Computed values

α-cristobalite SiO2(101) with 4.9 single silanols per nm², reaction O-SiH2(NHtBu)* + H → O-SiH(NHtBu)* + H2 (hydrogen abstraction by a radical; following O-H* + SiH2(NHtBu)2 → O-SiH2(NHtBu)* + tBuNH2; the grafted Si is bonded to one O of the surface), 1.63 nm² cell by rev-vdW-DF2//r2SCAN+rVV10 (remark: not checked against measurements; no saddle was found) → overall barrier for reaction and desorption, taken as the largest uphill energy difference from any earlier to any later state 0.06 eV
O diffusion toward the bulk at the Rh(111) surface, the most weakly bound atom of an adsorbed layer of 10.6 O atoms/nm² (6 per cell), with the others left on the surface, from its most stable site on the surface to that up to 2.15 Å deep by r2SCAN+rVV10 on rescaled rev-vdW-DF2 geometries (remark: not checked against measurements; the slab may have a lower magnetic state; the saddle leads to a state with a displaced host atom) → ZPE-uncorrected overall barrier 2.19 eV
H diffusion toward the bulk at the Nb(110) surface, 1.6 H atoms/nm², from its most stable site up to 2.15 Å deep to that 2.15 to 4.3 Å deep by RPBE on rescaled rev-vdW-DF2 geometries → ZPE-uncorrected overall barrier 0.14 eV
Ir(111) at a terrace loading of 1.0 Br/nm², etch step *Ir + *Br → IrBr(g) (the Ir is an adatom, and takes Br from the terrace), 1.02 nm² cell by RPBE//r2SCAN+rVV10 (remark: not checked against measurements; the open-shell product is less sure) → effective barrier including desorption, defined as the largest rise from any state to a later state 4.09 eV
(100) silicon with a 2×1 dimer reconstruction and every dimer atom singly Cl-terminated, etch step (*Si)2(*SiCl)Si• + FNO(g) → (*Si)2(*SiCl)SiF + NO(g) (the dangling bond taking F from FNO), 1.18 nm² cell by RPBE//r2SCAN+rVV10 (remark: r2SCAN+rVV10 missed its lab check on barriers; no saddle was found; semilocal DFT tends to lower or remove radicals' barriers) → overall reaction barrier, taken as the greatest climb from any state to a later one on the energy profile including desorption 0.00 eV
outward diffusion of N at the Al/Ni-terminated NiAl(110) surface, 1.4 N atoms/nm², from its most stable site 2.15 to 4.3 Å deep to that up to 2.15 Å deep by RPBE on rescaled rev-vdW-DF2 geometries (remark: not checked against measurements) → ZPE-uncorrected overall barrier 0.37 eV
Cl-covered Si(001)-2×1, reaction Ge2H6(g) + Cl* → GeH3* + GeH3Cl(g) (exchange with a surface group; the two bonds swap partners) at a surface Ge atom next to Ge, 2.36 nm² cell by ωB97M-V//r2SCAN+rVV10 (remark: not checked against measurements; includes a rearrangement after desorption) → energetic span of the reaction path, desorption included (largest rise from any state to a later one) 2.15 eV
outward hopping of atomic O at the Al(111) facet, 2.0 O atoms/nm², from its most stable site up to 2.15 Å deep to that on the surface by r2SCAN+rVV10 on rescaled rev-vdW-DF2 geometries → ZPE-uncorrected overall barrier 1.23 eV
inward diffusion of B at the Ru/Si-terminated CsCl-type RuSi(110) surface, 1.4 B atoms/nm², from its most stable site on the surface to that up to 2.15 Å deep by BEEF-vdW on rescaled rev-vdW-DF2 geometries (remark: not checked against measurements) → ZPE-uncorrected overall barrier 0.21 eV
Mo(110), with half a layer of O in threefold hollows (2×1), etch step *Mo + *OH + HF(g) → *Mo-F + H2O(g) (HF turning OH into H2O; once the site has reacted with 1 HF), 1.12 nm² cell by r2SCAN+rVV10 (remark: not checked against measurements; a better way to the gas may need less; a lower path may exist) → effective barrier including desorption, defined as the largest rise from any state to a later state 1.06 eV
chlorinated monoclinic HfO2(-111), with 2.3 terminal Cl and 6.9 bridging Cl per nm², etch step *HfCl2 + *O + HF(g) + HF(g) → *HfCl2-F + *O-H + HF(g) (HF splitting its H-F bond over HfCl2 and O, with a second HF as the proton's relay), at a site where one Hf atom starts bonded to O at 1.98, O at 2.03, O at 2.06, O at 2.17, O at 2.31, Cl at 2.42, Cl at 2.73 Å, 1.31 nm² cell by ωB97M-V//r2SCAN+rVV10 (remark: not checked against measurements; a better way to the gas may need less; a higher saddle may lie on the way; includes the strain of a crowded layer) → effective barrier including desorption, defined as the largest rise from any state to a later state 1.42 eV
Ru(0001) at a terrace loading of 4.0 Cl/nm², etch step *RuO3 + *Cl → RuO3Cl(g) (the Ru is an adatom, and takes Cl from the terrace), 1.01 nm² cell by RPBE//r2SCAN+rVV10 (remark: not checked against measurements; a higher saddle may lie on the way; a lower path may exist; the open-shell product is less sure) → effective barrier including desorption, defined as the largest rise from any state to a later state 3.95 eV